Computed values

## MnPdZnGa in F-43m
DFT (r2SCAN) results
400–700 nm absorption cross section per volume of a sphere in water in the small-particle limit: 21 μm²/μm³
700–1350 nm absorption cross section per volume of a sphere in water in the small-particle limit: 8.4 μm²/μm³